Calculated properties

HSE06@PBE run on GeSiO4(100) (space group P-42_1m, No. 113), film thickness 8.6 Å finished: electron affinity (EA) = 4.94 eV
DFT-LDA run on Ga2SeS (space group C2/m, No. 12), free-standing 2D crystal, thickness 1 layer finished: electron affinity (EA) = 4.12 eV
PW91 run on beta-zinc pyrovanadate(110) (space group C2/m, No. 12), film thickness 5.0 Å finished: electron affinity (EA) = 4.93 eV
DFT (PBE) run on zinc-blende aluminium phosphide(110), film thickness 11.6 Å finished: electron affinity (EA) = 4.48 eV
hybrid DFT (HSE06) run on rutile HfO2 (space group P42/mnm), (001) surface, 6.4 Å film finished: electron affinity (EA) = 1.88 eV [measured: HfO2 (phase not stated): electron affinity = 2.5 eV]
DFT-LDA run on Si2CGe (space group Pmn21), (100) surface, 8.5 Å film finished: electron affinity (EA) = 4.53 eV
DFT (PBEsol) run on alpha-quartz silicon dioxide(0001), film thickness 10.9 Å finished: electron affinity (EA) = 4.65 eV [measured: SiO2 (amorphous): electron affinity = 0.9 eV (300 K, approximate)]
DFT-LDA run on IrCoCl6 (space group C2, No. 5), free-standing 2D crystal, thickness 1 layer finished: electron affinity (EA) = 5.51 eV
DFT (PBEsol) run on CuPt-ordered InGaAs2(11-20), film thickness 8.3 Å finished: electron affinity (EA) = 3.95 eV
DFT (PBEsol) run on ilmenite-type lithium tantalate(0001), film thickness 19.3 Å finished: electron affinity (EA) = 2.38 eV
HSE06@PBE run on SnSiO4(100) (space group P-42_1m, No. 113), film thickness 9.1 Å finished: electron affinity (EA) = 5.19 eV
DFT (PBEsol) run on InP (indium(III) phosphide), (110) face, film thickness 16.6 Å finished: electron affinity (EA) = 4.22 eV [measured: electron affinity = 4.38 eV (single crystal, (110) face, photoelectric threshold minus gap)]
DFT (PBE) run on anatase-type zirconium dioxide(110) (space group I4_1/amd, No. 141), film thickness 4.2 Å finished: electron affinity (EA) = 2.57 eV [measured: ZrO2 (phase not stated): electron affinity = 2.5 eV]
HSE06@PBE run on AlGaS3(010) (space group Cc, No. 9), film thickness 6.4 Å finished: electron affinity (EA) = 3.41 eV
DFT-LDA run on Sr2N (strontium subnitride) (space group R-3m, No. 166), (11-20) face, film thickness 7.6 Å finished: electron affinity (EA) = 2.25 eV
DFT (PBE) run on SnSi2CGe2(010) (space group Cm, No. 8), film thickness 3.7 Å finished: electron affinity (EA) = 4.06 eV